orthorhombic Ag2GeS3(100) covered by orthorhombic OsSb2(101) was studied in r2SCAN+rVV10 with HSE06 band edges, where its valence offset (film less substrate) equals 1.05 eV and its conduction offset (film less substrate) equals 0.31 eV. cubic CaTe(100) covered by TiO2(100) [P42/mnm] was studied in r2SCAN+rVV10 with HSE06 band edges, where its valence offset (film less substrate) equals -2.95 eV and its conduction offset (film less substrate) equals -1.59 eV. Within r2SCAN+rVV10 with HSE06 band edges, tetragonal MgF2(101) covered by orthorhombic InGaN2(110) [wurtzite (10-10)] is found to have a valence offset (film less substrate) of 4.62 eV and a conduction offset (film less substrate) of -3.42 eV. tetragonal Ga2AsP(001) [zincblende (100)] covered by cubic CaO(100) was studied in r2SCAN+rVV10 with HSE06 band edges, where its valence offset (film less substrate) equals -3.15 eV and its conduction offset (film less substrate) equals 0.40 eV.